According to ωB97M-V//PBE0-D3(BJ), the gas-phase reaction Sc(Me-amd)3 → Sc(Me-amd)2(CH3) + CH3NCNCH3 (Me-amd: N,N'-dimethylacetamidinate) (remark: not checked against measurements) has a reaction enthalpy at 298 K of 277.3 kJ mol⁻¹.
According to PBE0-D3(BJ)//ωB97X-D3(BJ), the gas-phase abstraction Ir(acac)(cod) + OH → Ir(cyclo[CH2CH2CHCHCH2CHCHCH])(acac) + H2O (acac: acetylacetonate, cod: 1,5-cyclooctadiene) (remark: the same calculation in ωB97M-V missed its lab check on transition metals' reaction enthalpies) has an enthalpy of reaction at 298 K of -111.2 kJ mol⁻¹.